Computed values

## NbWSe2Te2 (P3m1), neutral W vacancy, 24-atom cell, from the pure elements
LDA results
remark: doubtful: it includes the strain energy of another functional's geometry
formation enthalpy: 3.16 eV

## TaNbAsP (Imm2), (010) surface, 10.2 Å film
PBE results
remark: doubtful: it includes the strain energy of another functional's geometry
surface formation energy: 2.48 J m-2